{"compound": "amorphous HfO2 with 6.7×10¹⁴ OH/cm²", "system": "full inhibitor layer of benzoic acid (bound by PhCOOH + OH* → C7H5O2* + H2O), supercell area 1.19 nm², surface density 5.0 molecules per nm²", "method": "r²SCAN+rVV10", "remark": "this method missed its lab check on layers' densities and losses; one patch of a glass that a learned potential made", "mean reaction energy per molecule [eV]": -0.65}
{"compound": "clean TiN (100) facet", "system": "full inhibitor layer of p-toluidine (bound by toluidine → C7H8N* + ½ H2), supercell area 1.78 nm², surface density 5.6 molecules per nm²", "method": "rev-vdW-DF2//r²SCAN+rVV10", "remark": "r2SCAN+rVV10 missed its lab check on layers' densities and losses", "mean reaction energy per molecule [eV]": -0.90}
{"compound": "bare NiAl(110)", "system": "full inhibitor layer of butanethiol (bound by BuSH → C4H9S* + ½ H2), 0.92 nm² cell, 6.5 molecules per nm²", "method": "optB88-vdW//r²SCAN+rVV10", "remark": "r2SCAN+rVV10 missed its lab check on layers' densities and losses", "mean reaction energy per molecule [eV]": -1.28}
{"compound": "Mo(110) with a (2×1) array of threefold-coordinated O adatoms at a coverage of 0.5 ML", "system": "full inhibitor layer of aniline (bound by aniline → C6H6N* + ½ H2), supercell area 1.82 nm², surface density 3.9 molecules per nm²", "method": "optB88-vdW//r²SCAN+rVV10", "remark": "r2SCAN+rVV10 missed its lab check on layers' densities and losses", "mean reaction energy per molecule [eV]": -1.26}